compound  space group  system  theory  remark  result
ordered In0.4Ga0.6Sb  I-4m2, no. 119  neutral missing gallium atom (V_Ga) (site 2 of 2), 30-atom supercell, referenced to the pure elements  DFT-r2SCAN  -  energy of formation 2.69 eV
HfTiSiGe  P21/m, no. 11  -  DFT-PBEsol  -  lowest optical phonon frequency at Γ (imaginary shown as negative) 109.8 1/cm
In2Ga3AlAs6  Pmm2, no. 25  neutral antisite indium on the gallium sublattice (In_Ga) (site 2 of 2), 48-atom supercell, referenced to the pure elements  DFT-PBEsol  -  energy of formation 0.29 eV
zirconium disulfide  R-3m, no. 166  2D slab, thickness of 3 layers  rVV10  -  energy of cleavage 0.36 J/m2
Sr6Se2TeS3  Cm, no. 8  -  DFT-HSE06  -  density ρ 4.161 g/cm³; mean distance to the closest neighbouring atom 3.068 angstrom; cell parameter a 22.87 angstrom; unit cell dimension b 4.398 angstrom; lattice parameter c 7.640 angstrom; conventional-cell β 109.5 deg
CdZn4S2Te3  R3m, no. 160  (11-20) facet, 6.2 Å slab  DFT-PBEsol  -  calculated Eg^dir 1.773 eV
Ca4RhAg3  R-3m, no. 166  (10-10) facet, 7.3 Å slab  DFT-HSE06  doubtful  average DOS within approximately ±0.2 eV of the Fermi level 0.323 states/eV per atom
Mg2ZnO3  P-3m1, no. 164  neutral hydrogen at an interstitial site (H_i), 24-atom supercell  DFT (LDA)  doubtful  net magnetic moment of the simulation cell (spin only) 0.125 μB; largest single-site spin moment (m_max) 0.017 μB
TaMnCo2  Fm-3m, no. 225  (110) facet, 4.2 Å slab  r2SCAN+rVV10  -  surface energy 3.02 J/m2
ScIn4AlN6  P3m1, no. 156  indium-site tin (Sn_In) (site 3 of 4), 1/16 substitution  optB88-vdW  -  calculated max. energy gap near EF 0.627 eV; calculated energy gap between occupied and unoccupied states 0.000 eV
Ir2Co  C2/m, no. 12  (100) facet, 4.7 Å slab  DFT-r2SCAN  -  mean distance to the closest neighbouring atom 2.426 angstrom; film thickness measured between the outermost atomic centers 3.212 angstrom; shortest interatomic distance 2.388 angstrom
Cd4Hg3S6Se  R3m  neutral S vacancy (site 1 of 6), 42-atom cell, from the pure elements  DFT-PBEsol  -  energy of formation 2.77 eV